Calculated properties

Within r²SCAN, BaAuInO4 (C2/c) is found to have a magnetic moment of 0.0 μB per atom.
HfMo2O5 (P-1) was studied in r2SCAN+rVV10, where its magnetic moment equals 0.0 μB per atom.
Within r2SCAN+U, orthorhombic Al2V3SiO8 (Amm2) is found to have a magnetic moment of 0.0 μB per atom.
tetragonal LiAlSnSe4 (I-4) was studied in HSEsol, where its magnetic moment equals 0.0 μB per atom.
Within r²SCAN, NbCrCo2 (Fm-3m) is found to have a magnetic moment of 1.3 μB per atom.
triclinic NaMoRe2O6 (P-1) was studied in r2SCAN+rVV10, where its magnetic moment equals 0.0 μB per atom.
Within r2SCAN+rVV10, monoclinic LiAlV2S6 (C2) is found to have a magnetic moment of 0.0 μB per atom.
Within optB86b-vdW, orthorhombic RuTa3S8 (Imm2) is found to have a magnetic moment of 0.0 μB per atom.
Within r²SCAN, monoclinic BaSr5Zr6(BO3)12 (C2) is found to have a magnetic moment of 0.0 μB per atom.
Within r²SCAN, orthorhombic SrMn3HfN5 (Cmc2_1) is found to have a magnetic moment of 0.0 μB per atom.
Within r2SCAN+U, MnPoO3 (Pnma) is found to have a magnetic moment of 0.0 μB per atom.
Within r²SCAN, tetragonal LaAl3N4 (I-42m) is found to have a magnetic moment of 0.0 μB per atom.
triclinic Bi7CoO6(BO3)4 (P1) was studied in r2SCAN+rVV10 (remark: the magnetic order is undecided), where its magnetic moment equals 0.0 μB per atom.
Ti5Sn2Si (I4/mcm) was studied in r²SCAN, where its magnetic moment equals 0.0 μB per atom.
Within r²SCAN, V2RuAg (I4/mmm) is found to have a magnetic moment of 0.0 μB per atom.
trigonal NiCo3S4 (P-3m1) was studied in r2SCAN+rVV10 (remark: the magnetic order is undecided), where its magnetic moment equals 0.0 μB per atom.